DFT results

With r²SCAN+D3, we obtain for ZnSc2SeS3 (space group R-3m, #166) a magnetization M of 0.00 μB per atom.

Calculations on Si3(PO4)N3 (space group R3m, #160) with r²SCAN yield a magnetization M of 0.00 μB per atom.

Calculations on Pd3Cu (space group Fm-3m) with GGA-PBE yield a magnetization M of 0.00 μB per atom.

Calculations on Sr3Mg4Hg2Ge6 (space group I4/mmm) with r²SCAN yield a magnetization M of 0.00 μB per atom.

With r²SCAN, we obtain for Sc3NiAl3Ge2 (space group P-62m, #189) a magnetization M of 0.00 μB per atom.

With r²SCAN+U, we obtain for rubidium manganese trichloride (space group P6322, #182) a magnetization M of 0.00 μB per atom.

Calculations on iron(III) selenide (space group Cmc21, #36) with r²SCAN yield a magnetization M of 0.00 μB per atom.

With GGA-PBEsol, we obtain for Bi2TeO6 (space group P21/c, #14) a magnetization M of 0.00 μB per atom.

With r²SCAN+rVV10, we obtain for lanthanum oxytelluride (space group P-3m1, #164) a magnetization M of 0.00 μB per atom.

With GGA-PBE, we obtain for PbTiB2O6 (space group Pmn21, #31) a magnetization M of 0.00 μB per atom.

With GGA-PBE, we obtain for hydrogen silsesquioxane (space group I213, #199) a magnetization M of 0.00 μB per atom.

Calculations on K2SrTe2 (space group P-3m1, #164) with r²SCAN+rVV10 yield a magnetization M of 0.00 μB per atom.